Computed values

| Formula | System | Theory | Remark | Gain of s electrons in the atom's sphere (relative to the same atom without the defect) |
|---|---|---|---|---|
| reduced-density amorphous InGaZnO4 (ρ = 5.24 g cm⁻³) | In atom (with a share of the trapped electrons; neighbours O at 2.12, 2.27 and 2.35 Å; nearest metal Zn at 3.06 Å; 4.08 Å from the defect) at interstitial H (charge -1; as a hydroxyl; nearest metals Ga at 2.4 Å, Zn at 2.8 Å, In at 2.9 Å, Ga at 3.0 Å and Ga at 3.2 Å) | DFT-r2SCAN | a learned potential made the glass; it may ionize in a larger cell; metals trap two of the electrons, and in HSE06 such forms are almost never as stable as charge +1; includes a lasting rearrangement of the glass | 0.28 |
| amorphous multicomponent oxide with In, Ga and Zn cations in a mole ratio of 1:3:2 | Zn atom (with a share of the trapped electrons; neighbours O at 1.95, 2.08 and 2.08 Å; nearest metal Ga at 2.38 Å; 2.48 Å from the defect) at interstitial H (charge -1; as a hydroxyl; nearest metals Zn at 2.4 Å, Zn at 2.5 Å, Ga at 2.5 Å, Zn at 2.8 Å and In at 3.1 Å) | DFT-r2SCAN | a learned potential made the glass; metals trap two of the electrons, and in HSE06 such forms are almost never as stable as charge +1; includes a lasting rearrangement of the glass | 0.07 |
| amorphous multicomponent oxide with In, Ga and Zn cations in a mole ratio of 1:3:6 | In atom (with a share of the trapped electrons; neighbours O at 2.19, 2.19, 2.25, 2.25 and 2.28 Å; nearest metal Zn at 3.01 Å; 3.05 Å from the defect) at interstitial H (charge -1; as a hydroxyl; nearest metals Ga at 2.3 Å, Zn at 2.4 Å, Zn at 2.7 Å, Zn at 2.8 Å and In at 3.0 Å) | DFT-r2SCAN | a learned potential made the glass; metals trap two of the electrons, and in HSE06 such forms are almost never as stable as charge +1 | 0.08 |
| amorphous Ga-Zn oxide (Ga:Zn = 1:1) | Ga atom (with a share of the trapped electrons; neighbours O at 1.86, 1.87 and 1.88 Å; nearest metal Ga at 2.51 Å; 1.59 Å from the defect) at an O vacancy (charge 0; the missing O was bonded to 2 Ga and 2 Zn; nearest metals Ga at 1.4 Å, Ga at 1.6 Å, Zn at 2.3 Å, Zn at 2.8 Å and Zn at 2.9 Å) | DFT-r2SCAN | a learned potential made the glass | 0.07 |
| amorphous multicomponent oxide with In, Ga and Zn cations in a mole ratio of 10:1:1 | In atom (with a share of the trapped electrons; neighbours O at 2.05, 2.15 and 2.28 Å; nearest metal In at 2.88 Å; 1.3 Å from the defect) at an O vacancy (charge 0; the missing O was bonded to 3 In; nearest metals In at 1.3 Å, In at 1.9 Å, In at 2.5 Å, In at 3.6 Å and In at 3.6 Å) | DFT-r2SCAN | a learned potential made the glass; includes a lasting rearrangement of the glass | 0.21 |
| amorphous multicomponent oxide with In, Ga and Zn cations in a mole ratio of 2:1:3 | In atom (with a share of the trapped electrons; neighbours O at 2.09, 2.16, 2.29 and 2.58 Å; nearest metal In at 2.76 Å; 2.74 Å from the defect) at an O vacancy holding one H (charge -1; as H on metal; the missing O was bonded to 1 In and 2 Zn; nearest metals Zn at 1.9 Å, Zn at 2.2 Å, In at 2.4 Å, In at 2.8 Å and Zn at 3.1 Å) | DFT-r2SCAN | a learned potential made the glass; it may ionize in a larger cell; metals trap two of the electrons, and in HSE06 such forms are almost never as stable as charge +1 | 0.19 |
| amorphous In-Ga-Zn oxide (In:Ga:Zn = 2:1:2) | Zn atom (with a share of the trapped electrons; neighbours O at 1.96, 1.99 and 2.08 Å; nearest metal Zn at 2.46 Å; 2.44 Å from the defect) at interstitial H (charge -1; as a hydroxyl; nearest metals Ga at 2.4 Å, Zn at 2.4 Å, Zn at 2.6 Å, Zn at 2.7 Å and Zn at 2.9 Å) | DFT-r2SCAN | a learned potential made the glass; metals trap two of the electrons, and in HSE06 such forms are almost never as stable as charge +1; includes a lasting rearrangement of the glass | 0.04 |
| amorphous In-Ga-Zn oxide (In:Ga:Zn = 4:2:3) | In atom (with a share of the trapped electrons; neighbours O at 2.07, 2.16, 2.19 and 2.23 Å; nearest metal In at 2.94 Å; 2.0 Å from the defect) at an O vacancy (charge 0; the missing O was bonded to 3 In; nearest metals In at 1.6 Å, In at 2.0 Å, In at 2.2 Å, Ga at 3.0 Å and Zn at 3.2 Å) | DFT-r2SCAN | a learned potential made the glass | 0.05 |
| amorphous multicomponent oxide with In, Ga and Zn cations in a mole ratio of 5:1:6 | Ga atom (with a share of the trapped electrons; neighbours O at 1.82, 1.86 and 1.91 Å; nearest metal In at 2.71 Å; 1.48 Å from the defect) at an O vacancy (charge 0; the missing O was bonded to 1 In, 1 Ga and 2 Zn; nearest metals Ga at 1.5 Å, In at 2.0 Å, Zn at 2.1 Å, Zn at 2.8 Å and Zn at 2.9 Å) | DFT-r2SCAN | a learned potential made the glass | 0.07 |
| amorphous multicomponent oxide with In, Ga and Zn cations in a mole ratio of 1:4:1 | Ga atom (with a share of the trapped electrons; neighbours O at 1.87, 1.89 and 1.93 Å; nearest metal In at 2.60 Å; 3.46 Å from the defect) at interstitial H (charge -1; as a hydroxyl; nearest metals Ga at 2.4 Å, Ga at 2.4 Å, Ga at 2.5 Å, In at 2.7 Å and In at 2.9 Å) | DFT-r2SCAN | a learned potential made the glass; metals trap two of the electrons, and in HSE06 such forms are almost never as stable as charge +1; includes a lasting rearrangement of the glass | 0.10 |
| non-crystalline Ga-Zn oxide of metal composition Ga:Zn = 5:1 | Ga atom (with a share of the trapped electrons; neighbours O at 1.90, 1.98 and 1.98 Å; nearest metal Ga at 2.58 Å; 1.62 Å from the defect) at an O vacancy (charge 0; the missing O was bonded to 2 Ga and 1 Zn; nearest metals Ga at 1.6 Å, Ga at 1.8 Å, Zn at 2.5 Å, Ga at 3.0 Å and Ga at 3.3 Å) | DFT-r2SCAN | a learned potential made the glass | 0.12 |
| amorphous multicomponent oxide with In, Ga and Zn cations in a mole ratio of 1:2:1 | Zn atom (with a share of the trapped electrons; neighbours O at 1.97, 1.97 and 2.20 Å; nearest metal Zn at 2.47 Å; 3.68 Å from the defect) at interstitial H (charge -1; as a hydroxyl; nearest metals Ga at 2.5 Å, Ga at 2.6 Å, Ga at 2.6 Å, In at 2.7 Å and Ga at 3.4 Å) | DFT-r2SCAN | a learned potential made the glass; metals trap two of the electrons, and in HSE06 such forms are almost never as stable as charge +1; includes a lasting rearrangement of the glass | 0.06 |
| amorphous In-Ga-Zn oxide (In:Ga:Zn = 2:1:1) | In atom (with a share of the trapped electrons; neighbours O at 2.10, 2.19, 2.20 and 2.24 Å; nearest metal In at 2.99 Å; 2.86 Å from the defect) at interstitial H (charge -1; as a hydroxyl; nearest metals Ga at 2.3 Å, Zn at 2.5 Å, In at 2.7 Å, In at 2.8 Å and Zn at 2.8 Å) | DFT-r2SCAN | a learned potential made the glass; it may ionize in a larger cell; metals trap two of the electrons, and in HSE06 such forms are almost never as stable as charge +1; includes a lasting rearrangement of the glass | 0.12 |
| amorphous multicomponent oxide with In, Ga and Zn cations in a mole ratio of 3:1:1 | Ga atom (with a share of the trapped electrons; neighbours O at 1.78, 1.92 and 2.02 Å; nearest metal Ga at 2.34 Å; 3.4 Å from the defect) at interstitial H (charge -1; as a hydroxyl; nearest metals Ga at 2.5 Å, In at 2.7 Å, In at 3.0 Å, In at 3.0 Å and In at 3.3 Å) | DFT-r2SCAN | a learned potential made the glass; it may ionize in a larger cell; metals trap two of the electrons, and in HSE06 such forms are almost never as stable as charge +1; includes a lasting rearrangement of the glass | 0.16 |
| non-crystalline In-Ga oxide of metal composition In:Ga = 3:1 | In atom (with a share of the trapped electrons; neighbours O at 2.09, 2.10, 2.13 and 2.37 Å; nearest metal In at 2.98 Å; 3.73 Å from the defect) at interstitial H (charge -1; as a hydroxyl; nearest metals In at 2.6 Å, In at 2.8 Å, In at 2.8 Å, In at 2.9 Å and Ga at 3.0 Å) | DFT-r2SCAN | a learned potential made the glass; the structure isn't a minimum in HSE06; it may ionize in a larger cell; metals trap two of the electrons, and in HSE06 such forms are almost never as stable as charge +1; includes a lasting rearrangement of the glass | 0.08 |
| amorphous multicomponent oxide with In, Ga and Zn cations in a mole ratio of 1:1:2 | Zn atom (with a share of the trapped electrons; neighbours O at 1.95, 2.01 and 2.03 Å; nearest metal In at 2.53 Å; 1.66 Å from the defect) at an O vacancy (charge 0; the missing O was bonded to 2 In and 2 Zn; nearest metals Zn at 1.7 Å, In at 2.2 Å, In at 2.6 Å, Zn at 3.0 Å and Ga at 3.1 Å) | DFT-r2SCAN | a learned potential made the glass | 0.07 |
| amorphous In-Ga-Zn oxide (In:Ga:Zn = 3:1:2) | In atom (with a share of the trapped electrons; neighbours O at 2.22, 2.30, 2.31 and 2.42 Å; nearest metal Ga at 2.57 Å; 2.07 Å from the defect) at an O vacancy holding one H (charge -1; as H on metal; the missing O was bonded to 2 In, 1 Ga and 1 Zn; nearest metals Ga at 1.9 Å, Zn at 1.9 Å, In at 2.1 Å, In at 2.3 Å and In at 3.7 Å) | DFT-r2SCAN | a learned potential made the glass; metals trap two of the electrons, and in HSE06 such forms are almost never as stable as charge +1 | 0.21 |
| amorphous In-Ga-Zn oxide (In:Ga:Zn = 4:1:1) | In atom (with a share of the trapped electrons; neighbours O at 2.13, 2.16, 2.18 and 2.23 Å; nearest metal Zn at 3.03 Å; 1.96 Å from the defect) at an O vacancy (charge 0; the missing O was bonded to 3 In and 1 Zn; nearest metals Zn at 1.9 Å, In at 2.0 Å, In at 2.1 Å, In at 2.3 Å and In at 3.7 Å) | DFT-r2SCAN | a learned potential made the glass; it may ionize in a larger cell | 0.11 |
| amorphous In2O3 | In atom (with a share of the trapped electrons; neighbours O at 2.12, 2.19, 2.21 and 2.30 Å; nearest metal In at 2.99 Å; 3.92 Å from the defect) at interstitial H (charge -1; as a hydroxyl; nearest metals In at 2.6 Å, In at 2.7 Å, In at 2.7 Å, In at 3.2 Å and In at 3.2 Å) | DFT-r2SCAN | a learned potential made the glass; it may ionize in a larger cell; metals trap two of the electrons, and in HSE06 such forms are almost never as stable as charge +1; includes a lasting rearrangement of the glass | 0.13 |
| amorphous In-Ga oxide (In:Ga = 1:1) | Ga atom (with a share of the trapped electrons; neighbours O at 1.89, 1.93 and 1.96 Å; nearest metal In at 2.77 Å; 1.69 Å from the defect) at an O vacancy holding one H (charge -1; as H on metal; the missing O was bonded to 3 In and 1 Ga; nearest metals Ga at 1.7 Å, In at 1.8 Å, In at 2.5 Å, Ga at 3.6 Å and Ga at 3.7 Å) | DFT-r2SCAN | a learned potential made the glass; metals trap two of the electrons, and in HSE06 such forms are almost never as stable as charge +1 | 0.13 |
| amorphous In-Ga-Zn oxide (In:Ga:Zn = 2:3:1) | In atom (with a share of the trapped electrons; neighbours O at 2.16, 2.17, 2.23 and 2.27 Å; nearest metal Ga at 2.75 Å; 1.75 Å from the defect) at an O vacancy (charge 0; the missing O was bonded to 2 In, 1 Ga and 1 Zn; nearest metals Ga at 1.6 Å, In at 1.7 Å, Zn at 2.1 Å, In at 2.5 Å and In at 3.5 Å) | DFT-r2SCAN | a learned potential made the glass | 0.11 |
| non-crystalline In-Ga oxide of metal composition In:Ga = 1:2 | In atom (with a share of the trapped electrons; neighbours O at 2.08, 2.13 and 2.26 Å; nearest metal Ga at 2.59 Å; 3.59 Å from the defect) at interstitial H (charge -1; as a hydroxyl; nearest metals In at 2.6 Å, In at 2.7 Å, Ga at 2.9 Å, Ga at 3.0 Å and Ga at 3.2 Å) | DFT-r2SCAN | a learned potential made the glass; metals trap two of the electrons, and in HSE06 such forms are almost never as stable as charge +1; includes a lasting rearrangement of the glass | 0.25 |